Computed values

compound & theory & remark & static dielectric constant \\
\hline
amorphous Zr$_{28.8}$La$_{5.5}$O$_{65.8}$ & DFT (r2SCAN) & a learned potential made the glass & 22.9 \\
amorphous La$_{24.6}$Sr$_{19.3}$O$_{56.1}$ & DFT (r2SCAN) & a learned potential made the glass & 19.3 \\
amorphous Ta$_{21.4}$Ti$_{8.3}$O$_{70.2}$ & DFT (r2SCAN) & a learned potential made the glass & 20.4 \\
amorphous Si$_{19.9}$Zn$_{10.7}$Ge$_{6.3}$O$_{63.1}$ & DFT (r2SCAN) & a learned potential made the glass & 5.63 \\
amorphous B$_{26}$Al$_{8.7}$Zn$_{6.6}$O$_{58.7}$ & DFT (r2SCAN) & a learned potential made the glass & 5.83 \\
amorphous Si$_{30.2}$Ca$_{8.5}$O$_{46}$N$_{15.3}$ & DFT (r2SCAN) & a learned potential made the glass & 7.58 \\
amorphous Si57Ca43 oxynitride with 13% N & DFT (r2SCAN) & a learned potential made the glass & 8.93 \\
amorphous Hf$_{19.2}$Zr$_{15.7}$O$_{55.3}$N$_{9.8}$ & DFT (r2SCAN) & a learned potential made the glass & 22.7 \\
amorphous In$_{28.1}$Sn$_{9.9}$O$_{62}$ & DFT (r2SCAN) & a learned potential made the glass & 16.4 \\
amorphous La$_{18.5}$Al$_{13.1}$Si$_{6.9}$O$_{61.4}$ & DFT (r2SCAN) & a learned potential made the glass & 16.6 \\
amorphous Ti$_{24.7}$Nb$_{7.4}$O$_{67.9}$ & DFT (r2SCAN) & a learned potential made the glass & 30.6 \\
amorphous arsenic-antimony-tellurium-sulfur (27 at.% As, 32 at.% Sb, 27 at.% Te and 14 at.% S) & DFT (r2SCAN) & a learned potential made the glass & 34.6 \\
amorphous Si$_{17.5}$Ca$_{15.9}$Al$_{6.3}$O$_{60.3}$ & DFT (r2SCAN) & a learned potential made the glass & 8.53 \\
amorphous Sn$_{20.1}$In$_{15.8}$O$_{64}$ & DFT (r2SCAN) & a learned potential made the glass & 15.1 \\
amorphous Si$_{28.3}$Ba$_{15.2}$O$_{26}$N$_{30.5}$ & DFT (r2SCAN) & a learned potential made the glass & 11.6 \\
amorphous Si$_{25.8}$Mg$_{9.7}$B$_{6.8}$O$_{30.6}$N$_{27.2}$ & DFT (r2SCAN) & a learned potential made the glass & 7.59 \\